Simulation summary

r2SCAN meta-GGA gives Ag$_{8}$SbAsP (C2) (remark: doubtful: the cell and its end members may not have kept one structure) an enthalpy of mixing ΔH$_{mix}$ from the C2/m end members Ag$_{8}$SbP$_{2}$ and Ag$_{8}$SbAs$_{2}$ of 2.398 meV per atom.